Computed values

According to PET-OMat-S (machine-learned potential), LuCu$_2$Al$_3$ in P6/mmm, no. 191 has a formation energy of -0.40 eV per atom.

At the r2SCAN level, BaLi$_4$Sb$_2$ in R-3m, no. 166 shows a formation energy of -0.94 eV per atom.

According to SCAN+rVV10, TlGeSbBr$_6$ in P312, no. 149 has a formation energy of -0.84 eV per atom.

At the PET-MAD-S 1.6 (machine-learned potential) level, TiMoAuAl$_5$ in Pmm2, no. 25 shows a formation energy of -0.39 eV per atom.

At the r2SCAN level, Rb$_5$RhTeO$_2$ in P4/mmm, no. 123 shows a formation energy of -1.15 eV per atom.

According to r2SCAN+rVV10, MoCo3Si5 in P3m1 has a formation energy of -0.37 eV per atom.

According to HSE06+D3(BJ), C$_8$H$_5$BrN$_2$O$_6$ in P-1, no. 2 (remark: doubtful: it includes the strain energy of another functional's geometry) has a formation energy of -0.21 eV per atom.

At the RPA@r2SCAN level, ZrPt2Ni in I4/mmm (remark: doubtful: it includes the strain energy of another functional's geometry) shows a formation energy of -0.87 eV per atom.

According to LAK, Ti$_3$Ru$_4$Ni$_2$Al$_3$ in P-3m1, no. 164 (P-3m1 chemical order, 33% hetero-pairs) (remark: doubtful: it includes the strain energy of another functional's geometry) has a formation energy of -0.83 eV per atom.

According to SevenNet-l3i5 (machine-learned potential), Fe$_2$Al$_3$Sn in Fd-3m, no. 227 has a formation energy of -0.14 eV per atom.

At the vdW-DF-cx level, RuNi6Cu in P4/mmm (remark: doubtful: it includes the strain energy of another functional's geometry) shows a formation energy of 0.07 eV per atom.

At the optB88-vdW level, ordered WSe$_{1.5}$Te$_{0.5}$ in R3m, no. 160 (remark: doubtful: it includes the strain energy of another functional's geometry) shows a formation energy of -0.39 eV per atom.